Within DFT-r2SCAN, the (10-10) surface of Ag3CuIn3 (P63/mmc) (14.4 Å film) is found to have a density of states within about 0.2 eV of the Fermi energy of 0.349 states/eV per atom.

Within DFT-HSE06, the ScYSb₂ (0 1 0) surface (Pmmn) (12.0 Å thick) is found to have a density of states within about 0.2 eV of the Fermi energy of 0.069 states/eV per atom.